Relaxed structures from a DFT study of Al substituting for Hf at the (-111) twin boundary in monoclinic HfO2

They can include metastable forms and reference structures, such as a clean host or a free molecule. Learned potentials proposed many of the starting structures, and made any amorphous part.

A periodic cell (120 Hf and 240 O atoms), relaxed in r2SCAN:
360
Lattice="10.2331 -6.5272 0 9.9524 6.5272 0 3.0351 1.2752 31.4417" pbc="T T T"
O 1.641 0.7 0.037
O 8.37 0.7 0.037
O 15.098 0.7 0.037
O 10.008 -2.741 0.264
O 6.503 3.786 0.264
O 13.232 3.787 0.264
Hf 9.94 -4.95 0.519
O 6.262 -0.584 0.466
O 12.991 -0.583 0.467
Hf 6.435 1.578 0.518
Hf 13.164 1.577 0.518
O 9.486 5.944 0.467
Hf 8.269 -1.391 0.731
Hf 14.998 -1.391 0.731
Hf 11.493 5.136 0.731
Hf 5.058 -2.08 1.13
Hf 11.786 -2.08 1.13
Hf 8.282 4.447 1.13
O 6.979 -2.949 1.231
O 13.708 -2.949 1.231
Hf 3.257 1.535 1.244
Hf 9.986 1.535 1.244
Hf 16.714 1.535 1.244
O 10.203 3.578 1.231
O 3.472 -0.625 1.577
O 10.201 -0.625 1.577
O 16.929 -0.625 1.577
O 11.506 -4.098 1.828
O 8.002 2.429 1.828
O 14.73 2.429 1.828
O 8.725 -4.911 2.144
O 5.221 1.616 2.144
O 11.95 1.616 2.144
O 7.997 -0.941 2.79
O 14.726 -0.941 2.79
O 11.221 5.586 2.79
O 5.218 -1.773 3.172
O 11.947 -1.773 3.172
O 8.442 4.754 3.172
O 3.024 1.326 3.415
O 9.752 1.326 3.415
O 16.481 1.326 3.415
Hf 3.206 -0.86 3.701
Hf 9.935 -0.861 3.701
Hf 16.663 -0.86 3.701
O 9.776 -2.9 3.824
O 6.271 3.627 3.824
O 12.999 3.627 3.824
Hf 11.725 -3.817 3.973
Hf 8.221 2.71 3.973
Hf 14.949 2.71 3.973
Hf 8.483 -4.46 4.143
Hf 4.978 2.068 4.143
Hf 11.707 2.068 4.143
O 10.429 -5.346 4.317
O 6.925 1.181 4.317
O 13.653 1.181 4.317
Hf 6.739 -0.852 4.398
Hf 13.468 -0.852 4.398
Hf 9.963 5.675 4.398
O 6.97 -3.043 4.71
O 13.698 -3.043 4.71
O 10.194 3.484 4.71
O 4.747 0.042 4.909
O 11.475 0.042 4.909
O 18.204 0.042 4.909
O 8.663 -0.749 5.294
O 15.391 -0.749 5.294
O 11.887 5.778 5.294
O 11.52 -3.362 5.964
O 8.015 3.166 5.964
O 14.744 3.165 5.964
O 8.716 -4.182 6.333
O 5.212 2.345 6.333
O 11.94 2.345 6.333
O 6.492 -1.077 6.549
O 13.22 -1.077 6.549
O 9.716 5.45 6.549
Hf 6.731 -3.269 6.856
Hf 13.46 -3.269 6.857
Hf 9.955 3.258 6.856
O 3.037 1.222 6.973
O 9.765 1.222 6.973
O 16.494 1.222 6.973
Hf 4.984 0.331 7.104
Hf 11.713 0.331 7.104
Hf 18.441 0.331 7.104
Hf 1.739 -0.331 7.297
Hf 8.467 -0.331 7.297
Hf 15.196 -0.331 7.297
O 3.686 -1.222 7.428
O 10.415 -1.222 7.428
O 17.143 -1.222 7.428
Hf 10.225 -3.258 7.545
Hf 6.72 3.27 7.545
Hf 13.449 3.27 7.545
O 10.464 -5.45 7.852
O 6.959 1.077 7.852
O 13.688 1.077 7.852
O 8.24 -2.345 8.068
O 14.968 -2.345 8.068
O 11.463 4.182 8.068
O 12.165 -3.165 8.437
O 8.66 3.361 8.437
O 15.388 3.362 8.437
O 4.789 0.749 9.107
O 11.517 0.749 9.107
O 18.246 0.749 9.107
O 1.976 -0.042 9.492
O 8.704 -0.042 9.492
O 15.433 -0.041 9.492
O 9.986 -3.484 9.691
O 6.481 3.043 9.691
O 13.21 3.043 9.691
Hf 6.712 0.852 10.003
Hf 13.441 0.852 10.003
Hf 20.169 0.852 10.003
O 6.527 -1.181 10.084
O 13.255 -1.181 10.084
O 9.751 5.346 10.083
Hf 8.473 -2.068 10.258
Hf 15.201 -2.067 10.258
Hf 11.697 4.46 10.258
Hf 11.959 -2.71 10.428
Hf 8.455 3.818 10.428
Hf 15.183 3.818 10.428
O 13.909 -3.627 10.578
O 10.404 2.9 10.578
O 17.133 2.9 10.578
Hf 3.517 0.86 10.7
Hf 10.245 0.861 10.7
Hf 16.974 0.86 10.7
O 10.428 -1.326 10.986
O 17.156 -1.326 10.986
O 13.652 5.201 10.986
O 11.738 -4.754 11.229
O 8.233 1.773 11.229
O 14.962 1.773 11.229
O 5.454 0.941 11.611
O 12.183 0.941 11.611
O 18.911 0.941 11.611
O 8.23 -1.616 12.257
O 14.959 -1.616 12.256
O 11.454 4.912 12.256
O 12.178 -2.429 12.573
O 8.673 4.098 12.573
O 15.402 4.098 12.573
O 3.251 0.625 12.824
O 9.979 0.625 12.824
O 16.708 0.625 12.824
O 9.977 -3.578 13.17
Hf 10.194 -1.535 13.157
Hf 16.922 -1.535 13.157
O 6.472 2.949 13.17
O 13.201 2.95 13.17
Hf 13.418 4.992 13.157
Hf 11.898 -4.447 13.271
Hf 8.393 2.081 13.271
Hf 15.122 2.08 13.271
Hf 5.182 1.391 13.67
Hf 11.91 1.391 13.67
Hf 18.639 1.391 13.67
Hf 7.016 -1.577 13.882
Hf 13.744 -1.577 13.882
O 7.19 0.584 13.935
O 13.918 0.584 13.935
O 20.647 0.584 13.936
Hf 10.24 4.95 13.882
O 13.676 -3.786 14.136
O 10.172 2.741 14.136
O 16.9 2.74 14.136
O 5.082 -0.699 14.363
O 11.81 -0.699 14.363
O 18.539 -0.699 14.363
O 8.925 -1.324 14.723
O 15.654 -1.324 14.723
O 12.149 5.203 14.723
O 5.332 2.231 15.529
O 12.061 2.231 15.529
O 18.789 2.231 15.529
O 11.592 -3.292 15.752
O 8.087 3.234 15.751
O 14.816 3.235 15.751
O 6.962 -1.936 16.07
O 13.69 -1.936 16.07
O 10.185 4.591 16.07
O 3.537 0.361 16.202
O 10.265 0.361 16.201
O 16.994 0.36 16.202
Hf 13.618 -4.094 16.355
Hf 10.114 2.433 16.355
Hf 16.842 2.434 16.355
Hf 5.008 -1.131 16.521
Hf 11.737 -1.131 16.521
Hf 18.465 -1.131 16.521
Hf 8.435 -0.541 16.732
Hf 15.164 -0.541 16.732
Hf 11.659 5.986 16.732
O 6.445 0.322 16.928
O 13.173 0.322 16.928
O 19.901 0.322 16.929
Hf 10.156 -4.138 17.014
Hf 6.651 2.389 17.014
Hf 13.38 2.389 17.014
O 9.877 -1.953 17.314
O 16.606 -1.954 17.314
O 13.101 4.574 17.314
O 12.069 -5.028 17.555
O 8.565 1.5 17.555
O 15.293 1.5 17.555
O 4.615 2.533 17.951
O 11.344 2.533 17.951
O 18.072 2.533 17.951
O 12.079 -1.701 18.494
O 8.574 4.826 18.494
O 15.303 4.826 18.494
O 8.145 -0.849 18.872
O 14.874 -0.849 18.872
O 11.369 5.678 18.872
O 10.343 -3.932 19.175
O 6.838 2.595 19.175
O 13.567 2.595 19.175
Hf 10.119 -1.746 19.448
Hf 16.848 -1.746 19.448
Hf 13.343 4.782 19.448
O 3.596 0.303 19.506
O 10.325 0.303 19.505
O 17.053 0.303 19.506
Hf 11.86 -5.346 19.694
Hf 8.355 1.181 19.694
Hf 15.084 1.181 19.694
Hf 4.864 1.863 19.886
Hf 11.593 1.863 19.886
Hf 18.321 1.863 19.886
O 13.137 -3.799 20.091
Hf 6.624 -1.761 20.104
Hf 13.353 -1.761 20.104
O 9.633 2.728 20.091
O 16.362 2.728 20.091
Hf 9.848 4.766 20.104
O 6.386 0.422 20.422
O 13.115 0.422 20.422
O 19.843 0.422 20.422
O 8.604 -2.644 20.656
O 15.332 -2.644 20.656
O 11.828 3.884 20.656
O 11.414 -1.819 21.014
O 7.91 4.708 21.014
O 14.638 4.708 21.014
O 8.572 0.697 21.681
O 15.3 0.698 21.681
O 11.796 7.224 21.681
O 4.641 1.558 22.056
O 11.369 1.557 22.056
O 18.098 1.557 22.056
O 6.861 -1.547 22.268
O 13.589 -1.547 22.268
O 10.085 4.98 22.268
Hf 6.626 0.641 22.573
Hf 13.354 0.641 22.573
Hf 20.082 0.641 22.572
O 10.324 -3.844 22.655
O 6.82 2.683 22.655
O 13.548 2.683 22.655
Hf 8.369 -2.951 22.838
Hf 15.098 -2.952 22.838
Hf 11.593 3.576 22.838
Hf 11.622 -2.3 23.003
Hf 8.117 4.227 23.003
Hf 14.846 4.227 23.003
O 9.667 -1.408 23.186
O 16.395 -1.408 23.186
O 12.891 5.119 23.186
Hf 3.132 0.634 23.268
Hf 9.861 0.634 23.268
Hf 16.589 0.634 23.268
O 13.13 -3.705 23.573
O 9.626 2.822 23.573
O 16.354 2.822 23.573
O 5.117 -0.282 23.785
O 11.845 -0.282 23.785
O 18.574 -0.282 23.785
O 7.914 0.578 24.16
O 14.643 0.578 24.16
O 21.371 0.578 24.16
O 15.305 -3.433 24.827
O 11.801 3.095 24.827
O 18.529 3.094 24.827
O 11.387 -2.608 25.185
O 7.882 3.919 25.185
O 14.611 3.919 25.184
O 3.372 0.853 25.418
O 10.1 0.853 25.419
O 16.828 0.853 25.419
Hf 13.367 -3.491 25.737
Hf 9.862 3.037 25.737
Hf 16.591 3.037 25.737
O 6.853 -1.453 25.75
O 13.582 -1.453 25.75
O 10.077 5.074 25.75
Hf 11.622 -0.587 25.955
Hf 18.35 -0.587 25.955
Hf 14.846 5.94 25.955
Hf 8.131 0.094 26.146
Hf 14.859 0.094 26.147
Hf 11.355 6.621 26.147
O 6.161 0.973 26.335
O 12.89 0.973 26.335
O 19.618 0.973 26.335
Hf 9.871 -3.506 26.393
Hf 6.367 3.021 26.393
Hf 13.095 3.021 26.393
O 9.648 -1.319 26.666
O 16.377 -1.319 26.666
O 12.872 5.208 26.666
O 11.846 -4.402 26.969
O 8.341 2.125 26.969
O 15.069 2.125 26.969
O 14.641 -3.551 27.347
O 11.136 2.977 27.347
O 17.865 2.977 27.347
O 11.871 -1.257 27.891
O 18.6 -1.257 27.891
O 15.095 5.27 27.89
O 7.922 -0.224 28.286
O 14.65 -0.224 28.286
O 11.145 6.303 28.286
O 10.114 -3.298 28.527
O 6.609 3.23 28.527
O 13.337 3.23 28.527
Hf 9.835 -1.114 28.827
Hf 16.564 -1.113 28.827
Hf 13.059 5.414 28.827
O 3.313 0.954 28.914
O 10.042 0.954 28.914
O 16.77 0.954 28.914
Hf 8.051 1.817 29.109
Hf 14.78 1.816 29.109
Hf 21.508 1.817 29.109
Hf 4.75 2.407 29.32
Hf 11.478 2.407 29.32
Hf 18.207 2.407 29.32
Hf 13.101 -1.158 29.487
Hf 9.596 5.369 29.487
Hf 16.325 5.369 29.487
O 6.221 0.916 29.639
O 12.95 0.915 29.639
O 19.678 0.915 29.64
O 13.029 -3.315 29.772
O 9.525 3.212 29.772
O 16.253 3.212 29.772
O 8.399 -1.959 30.089
O 15.128 -1.959 30.09
O 11.623 4.569 30.091
O 11.154 -0.955 30.313
O 17.883 -0.955 30.313
O 14.378 5.572 30.313
O 7.561 2.599 31.119
O 14.29 2.599 31.119
O 21.018 2.599 31.119

A periodic cell (1 Al, 119 Hf and 240 O atoms, charge -1), relaxed in r2SCAN:
360
Lattice="10.2331 -6.5272 0 9.9524 6.5272 0 3.0351 1.2752 31.4417" pbc="T T T"
O 1.635 0.708 0.041
O 8.361 0.703 0.046
O 15.087 0.707 0.04
O 10.009 -2.73 0.271
O 6.494 3.795 0.268
O 13.236 3.801 0.263
Hf 9.932 -4.942 0.53
O 6.252 -0.576 0.48
O 12.978 -0.576 0.476
Hf 6.421 1.582 0.543
Hf 13.154 1.587 0.527
O 9.476 5.952 0.461
Hf 14.986 -1.382 0.739
Hf 11.487 5.148 0.739
Hf 8.255 -1.381 0.765
Hf 8.274 4.454 1.132
O 6.964 -2.942 1.236
O 13.694 -2.941 1.224
Hf 5.046 -2.062 1.167
Hf 11.776 -2.069 1.162
O 10.193 3.585 1.226
Hf 3.253 1.545 1.265
Hf 9.976 1.542 1.256
Hf 16.704 1.546 1.254
O 3.463 -0.615 1.588
O 10.187 -0.62 1.597
O 16.918 -0.615 1.578
O 11.501 -4.094 1.836
O 7.993 2.438 1.826
O 14.72 2.438 1.831
O 8.716 -4.896 2.148
O 11.938 1.629 2.144
O 5.208 1.627 2.163
O 7.975 -0.943 2.817
O 14.717 -0.946 2.792
O 11.204 5.599 2.779
O 5.206 -1.758 3.195
O 11.944 -1.78 3.192
O 8.424 4.756 3.167
O 3.018 1.331 3.43
O 9.741 1.332 3.419
O 16.473 1.346 3.42
Hf 3.197 -0.854 3.721
Hf 9.894 -0.856 3.725
Hf 16.651 -0.861 3.704
O 9.77 -2.894 3.837
O 12.99 3.63 3.818
O 6.258 3.631 3.864
Hf 11.722 -3.818 3.992
Hf 8.208 2.718 3.981
Hf 14.938 2.718 3.987
Hf 8.469 -4.445 4.16
Hf 4.974 2.045 4.207
Hf 11.697 2.073 4.153
O 10.414 -5.338 4.311
O 6.916 1.182 4.293
O 13.645 1.182 4.309
Hf 13.458 -0.85 4.418
Hf 9.946 5.683 4.393
Hf 6.689 -0.822 4.486
O 6.961 -3.014 4.737
O 13.722 -3.048 4.742
O 10.187 3.493 4.697
O 11.468 0.045 4.91
O 18.19 0.051 4.901
O 4.7 0.026 4.966
O 8.632 -0.743 5.319
O 15.385 -0.715 5.286
O 11.857 5.777 5.277
O 11.53 -3.378 5.969
O 8.017 3.163 5.958
O 14.742 3.173 5.962
O 8.713 -4.175 6.33
O 11.953 2.36 6.321
O 5.222 2.198 6.387
O 13.224 -1.081 6.548
O 9.705 5.459 6.532
O 6.418 -0.926 6.624
Hf 13.487 -3.326 6.873
Hf 6.722 -3.231 6.87
Hf 9.951 3.266 6.851
Al 4.742 0.26 7.026
O 3.044 1.183 6.959
O 9.795 1.233 6.962
O 16.491 1.25 6.988
Hf 11.72 0.332 7.102
Hf 18.424 0.326 7.103
Hf 1.733 -0.336 7.285
Hf 8.446 -0.291 7.316
Hf 15.202 -0.331 7.29
O 3.68 -1.21 7.364
O 10.422 -1.221 7.423
O 17.131 -1.224 7.402
Hf 10.221 -3.245 7.534
Hf 6.703 3.21 7.538
Hf 13.446 3.309 7.536
O 10.458 -5.45 7.85
O 13.692 1.079 7.851
O 7.206 1.214 7.938
O 14.973 -2.359 8.047
O 8.23 -2.334 8.062
O 11.463 4.186 8.065
O 12.168 -3.183 8.429
O 15.378 3.378 8.436
O 8.683 3.453 8.425
O 4.847 0.692 8.938
O 11.525 0.736 9.108
O 18.25 0.728 9.109
O 1.985 -0.057 9.466
O 8.739 -0.093 9.517
O 15.442 -0.047 9.488
O 9.988 -3.482 9.676
O 13.209 3.039 9.687
O 6.487 3.062 9.694
Hf 6.731 0.829 9.916
Hf 20.181 0.848 9.983
Hf 13.45 0.853 9.986
O 6.548 -1.195 10.111
O 13.266 -1.183 10.076
O 9.767 5.354 10.119
Hf 15.218 -2.069 10.244
Hf 11.704 4.456 10.249
Hf 8.486 -2.082 10.26
Hf 11.973 -2.713 10.406
Hf 8.461 3.815 10.404
Hf 15.193 3.817 10.417
O 13.925 -3.636 10.529
Hf 3.596 0.848 10.568
O 10.411 2.892 10.563
O 17.132 2.886 10.563
Hf 10.256 0.85 10.693
Hf 16.983 0.854 10.696
O 10.448 -1.344 11.002
O 17.169 -1.323 10.991
O 13.663 5.196 10.966
O 11.758 -4.758 11.179
O 8.248 1.768 11.196
O 14.967 1.767 11.225
O 5.457 0.961 11.541
O 12.194 0.939 11.61
O 18.922 0.96 11.607
O 8.251 -1.663 12.269
O 14.969 -1.639 12.252
O 11.469 4.884 12.258
O 12.204 -2.45 12.561
O 8.683 4.089 12.572
O 15.407 4.093 12.573
O 3.277 0.613 12.764
O 9.987 0.61 12.816
O 16.718 0.615 12.823
Hf 16.937 -1.545 13.146
Hf 13.427 4.994 13.136
Hf 11.929 -4.489 13.199
O 10.01 -3.595 13.181
Hf 10.213 -1.558 13.154
Hf 8.402 2.063 13.224
O 6.482 2.94 13.155
O 13.212 2.942 13.176
Hf 15.128 2.07 13.256
Hf 5.188 1.381 13.622
Hf 11.92 1.379 13.66
Hf 18.656 1.381 13.662
Hf 7.025 -1.587 13.875
Hf 13.754 -1.593 13.873
O 7.187 0.569 13.882
O 13.927 0.57 13.929
O 20.663 0.568 13.912
Hf 10.25 4.934 13.874
O 13.665 -3.816 14.136
O 10.167 2.72 14.136
O 16.902 2.727 14.139
O 5.085 -0.7 14.357
O 11.821 -0.714 14.36
O 18.552 -0.705 14.361
O 8.932 -1.321 14.724
O 15.665 -1.334 14.718
O 12.161 5.204 14.717
O 5.339 2.21 15.505
O 12.066 2.224 15.526
O 18.8 2.228 15.527
O 11.602 -3.263 15.807
O 8.091 3.246 15.773
O 14.822 3.236 15.766
O 6.97 -1.947 16.068
O 13.707 -1.947 16.066
O 10.197 4.579 16.067
O 3.544 0.347 16.21
O 10.276 0.349 16.206
O 17.002 0.352 16.2
Hf 13.621 -4.106 16.341
Hf 10.116 2.423 16.346
Hf 16.849 2.426 16.348
Hf 5.012 -1.142 16.511
Hf 11.743 -1.146 16.521
Hf 18.471 -1.143 16.515
Hf 8.443 -0.551 16.727
Hf 15.171 -0.549 16.722
Hf 11.665 5.976 16.724
O 6.455 0.311 16.914
O 13.186 0.312 16.921
O 19.911 0.312 16.918
Hf 10.16 -4.145 17.018
Hf 6.648 2.379 17
Hf 13.383 2.379 17.011
O 9.874 -1.958 17.327
O 16.606 -1.959 17.317
O 13.102 4.563 17.316
O 12.074 -5.042 17.555
O 8.567 1.49 17.552
O 15.301 1.492 17.556
O 4.621 2.518 17.94
O 11.347 2.52 17.949
O 18.076 2.521 17.951
O 12.079 -1.691 18.503
O 8.576 4.831 18.497
O 15.304 4.83 18.495
O 8.145 -0.851 18.879
O 14.876 -0.854 18.875
O 11.372 5.672 18.876
O 10.347 -3.936 19.179
O 6.839 2.59 19.17
O 13.57 2.59 19.175
Hf 16.85 -1.749 19.444
Hf 13.345 4.777 19.444
Hf 10.12 -1.746 19.45
O 3.598 0.298 19.514
O 10.324 0.3 19.516
O 17.055 0.298 19.515
Hf 11.863 -5.352 19.691
Hf 8.354 1.178 19.69
Hf 15.086 1.176 19.691
Hf 4.866 1.861 19.881
Hf 11.594 1.861 19.884
Hf 18.323 1.86 19.886
O 13.141 -3.801 20.082
Hf 6.623 -1.764 20.103
Hf 13.354 -1.762 20.105
O 9.635 2.726 20.086
O 16.364 2.726 20.087
Hf 9.849 4.763 20.104
O 6.385 0.421 20.425
O 13.115 0.421 20.426
O 19.844 0.419 20.425
O 8.605 -2.648 20.659
O 15.335 -2.648 20.657
O 11.83 3.879 20.658
O 11.417 -1.826 21.019
O 7.911 4.7 21.015
O 14.639 4.701 21.015
O 8.57 0.703 21.683
O 15.299 0.702 21.683
O 11.795 7.23 21.683
O 4.64 1.558 22.058
O 11.369 1.557 22.06
O 18.098 1.557 22.06
O 6.861 -1.547 22.27
O 13.591 -1.547 22.271
O 10.086 4.98 22.27
Hf 6.626 0.641 22.574
Hf 13.354 0.641 22.575
Hf 20.083 0.641 22.574
O 10.323 -3.844 22.664
O 6.819 2.683 22.663
O 13.547 2.683 22.663
Hf 8.368 -2.952 22.841
Hf 15.098 -2.953 22.84
Hf 11.592 3.574 22.841
Hf 11.621 -2.299 23.007
Hf 8.117 4.228 23.005
Hf 14.845 4.228 23.005
O 9.666 -1.407 23.184
O 16.395 -1.407 23.183
O 12.89 5.12 23.183
Hf 3.131 0.635 23.271
Hf 9.859 0.634 23.271
Hf 16.587 0.634 23.271
O 13.129 -3.705 23.576
O 9.624 2.823 23.576
O 16.352 2.823 23.575
O 5.116 -0.282 23.786
O 11.844 -0.282 23.788
O 18.573 -0.282 23.786
O 7.914 0.574 24.163
O 14.642 0.574 24.163
O 21.371 0.574 24.162
O 15.303 -3.427 24.829
O 11.798 3.101 24.831
O 18.527 3.1 24.829
O 11.385 -2.605 25.189
O 7.88 3.922 25.188
O 14.608 3.923 25.188
O 3.371 0.855 25.42
O 10.099 0.855 25.421
O 16.826 0.855 25.421
Hf 13.366 -3.489 25.742
Hf 9.861 3.039 25.743
Hf 16.589 3.039 25.741
O 6.851 -1.451 25.757
O 13.578 -1.451 25.759
O 10.074 5.077 25.756
Hf 11.619 -0.586 25.962
Hf 18.348 -0.586 25.96
Hf 14.844 5.941 25.96
Hf 8.13 0.098 26.155
Hf 14.856 0.099 26.154
Hf 11.353 6.625 26.153
O 6.16 0.976 26.332
O 12.886 0.977 26.333
O 19.616 0.976 26.332
Hf 9.87 -3.504 26.399
Hf 6.365 3.022 26.399
Hf 13.092 3.025 26.401
O 9.645 -1.316 26.671
O 16.371 -1.316 26.668
O 12.868 5.212 26.67
O 11.844 -4.401 26.97
O 8.339 2.128 26.971
O 15.065 2.13 26.97
O 14.64 -3.554 27.347
O 17.863 2.973 27.347
O 11.133 2.976 27.351
O 11.867 -1.249 27.899
O 18.595 -1.249 27.893
O 15.092 5.278 27.894
O 7.919 -0.215 28.291
O 14.643 -0.215 28.29
O 11.139 6.309 28.289
O 10.114 -3.296 28.526
O 6.609 3.233 28.528
O 13.332 3.236 28.531
Hf 9.836 -1.108 28.838
Hf 16.557 -1.107 28.831
Hf 13.055 5.421 28.835
O 3.307 0.961 28.919
O 10.035 0.962 28.923
O 16.761 0.961 28.921
Hf 8.046 1.824 29.123
Hf 14.772 1.823 29.12
Hf 21.503 1.822 29.122
Hf 4.746 2.416 29.331
Hf 11.471 2.414 29.335
Hf 18.202 2.415 29.328
Hf 13.094 -1.151 29.502
Hf 9.588 5.373 29.496
Hf 16.323 5.375 29.494
O 6.216 0.922 29.643
O 12.941 0.923 29.64
O 19.672 0.921 29.646
O 13.02 -3.309 29.777
O 9.517 3.219 29.778
O 16.242 3.219 29.775
O 8.394 -1.975 30.066
O 15.119 -1.968 30.069
O 11.616 4.573 30.09
O 11.147 -0.946 30.327
O 17.874 -0.95 30.315
O 14.374 5.575 30.316
O 7.553 2.605 31.129
O 14.28 2.602 31.123
O 21.009 2.609 31.123
